Computed values

Task: estimate the rev-vdW-DF2 result for Mo(C$_6$H$_6$)$_2$* → Mo(cyclo[CCHCHCHCHCH])(C$_6$H$_6$)* + H* on Mo(110) with 9.1 CO per nm² adsorbed beforehand (1.75 nm² cell) (remark: this method missed its lab check on clean surfaces' barriers; the barrier may be too low, as DFT didn't follow the whole path; any barrier to entering the layer is left out; DFT didn't follow the whole path).
Answer: transition-state energy relative to the gas-phase reactant -1.40 eV

Task: estimate the HISS result for the Bi$_{Zr}$ defect in m-ZrO$_2$ (net spin 0 μB at charge +1 and 1 μB at charge 0) (remark: one charge is never the lowest (negative U); such values missed their lab check).
Answer: PL FWHM (0 K, electron capture, initial charge +1) 0.69 eV

Task: estimate the harmonic transition-state theory on optB88-vdW//rev-vdW-DF2 result for the reaction cyclo[C(O)CCHCHCCCH2CH2]* → CHCHCC(O)CH2CH2CC* on Ir(100) (remark: the same calculation in rev-vdW-DF2 missed its lab check on barriers).
Answer: log10 of the forward rate coefficient in s⁻¹ at 200 °C 4.6, log10 of the forward rate coefficient in s⁻¹ at 300 °C 6.1, log10 of the forward rate coefficient in s⁻¹ at 400 °C 7.2 and log10(k$_{rev}$/s⁻¹) at 300 °C -0.5

Q: What does HSE06 ΔSCF on r2SCAN+rVV10 geometries give for a Cl atom (bonded to Hf) of intact adsorbed HfCl4 on clean α-Al$_2$O$_3$(1-102) surface (coverage 0.82 per nm²) (remark: its lab check passed, but had no case like this)?
A: The Cl 2p3/2 binding energy (referenced to the vacuum level of the adsorbate-free surface, calibrated to one measured line) is 203.45 eV.

Task: estimate the PBEsol on HSE06 geometries result for N on C's site with added H (charge 0; 2.1 Å into the 4H-SiC from the interface; nearest its centre are H at 1.0 Å, N at 1.0 Å and Si at 1.9 Å) in a stack of SiO$_2$ on a 4H-SiC(11-20) substrate (remark: atoms' shifts narrowly missed their lab check; one small model of the interface).
Answer: mean initial-state C 1s core-level shift (CLS) in binding energy due to the defect for 2 atoms at 3.8 Å from its centre 0.05 eV

Q: What does B2GP-PLYP-D3(BJ)//ωB97X-D3(BJ) give for the gas-phase ion-pair formation e⁻ + Ti(NH2)(NMe2) → Ti(NH2)⁻ + NMe2⁺ (rearranged) + e⁻ (remark: not checked against measurements; a structure keeps a stray imaginary mode)?
A: The thermodynamic threshold energy at 0 K is 8.67 eV.

Q: What does PBEsol + defect scattering theory give for the N$_{i}$–V$_{La}$ pair in LaSi$_2$ (I4$_1$/amd) (remark: not checked against measurements)?
A: The Tr(Δρ$_0$)/(3c) (c → 0) is 26.6 μΩ cm per at.%.

Task: estimate the r2SCAN+rVV10 result for an unsupported (101) slab of rutile GeO$_2$ (space group P42/mnm) containing 6 cation layers (2×1 cell, with 1 × (O replaced by 2 F) on each face per 46 Å² cell) (remark: not checked against measurements).
Answer: mean d(cation–F) for 1-coordinate F at the surface 1.73 Å, mean net atomic charge from Bader analysis for surface fluorine bound to 1 cation -0.69 e, average bond length of 2-fold coordinated surface O 1.79 Å, avg. Bader charge of surface O (CN = 2) -1.20 e, average bond length of 3-fold coordinated surface O 1.90 Å and avg. Bader charge of surface O (CN = 3) -1.28 e